Calculated properties

compound; space group; theory; rigidity modulus [GPa]; Young's modulus [GPa]
orthorhombic mercury platinum oxide HgPt3O6; Cmmm, no. 65; r²SCAN; 71; 193
cubic copper hafnium selenide Cu3HfSe4; P-43m, no. 215; r²SCAN; 17; 44